Computed values

Q: What does PBEsol's harmonic phonons give for ScAl3N4 (Pmn21, no. 31)?
A: The zero-point shift of the gap at a fixed lattice is -383 meV and the shift of the gap at 300 K at a fixed lattice is -470 meV.

Q: What does PBEsol's harmonic phonons give for SrO (P63/mmc, no. 194)?
A: The zero-point shift of the gap at a fixed lattice is -354 meV and the shift of the gap at 300 K at a fixed lattice is -409 meV.